Computed values

At the Slack's formula on r²SCAN's elastic constants level, MgThAsN (P4/nmm) shows a phonon thermal conductivity at T = 300 K (Slack model) of 5.5 W/(m·K).
At the Slack's formula on r²SCAN's elastic constants level, SnCs₅P₃ (P2₁/c) shows a phonon thermal conductivity at T = 300 K (Slack model) of 0.2 W/(m·K).